DFT results

1. HfNbSe4 (R-3m), at 6 GPa: rev-vdW-DF2 volume 19.4 Å³ per atom
2. MnFe2Co4Ni5 (Pmmm, #47), at 8 GPa: MACE-MPA-0 (machine-learned potential) volume 10.8 Å³ per atom
3. MgZnO2 (P3m1), +1% biaxial strain in the (0001) plane: WC volume 11.9 Å³ per atom
4. ordered PbS0.25Se0.75 (Pmmm, #47): MACE-MPA-0 (machine-learned potential) volume 29.5 Å³ per atom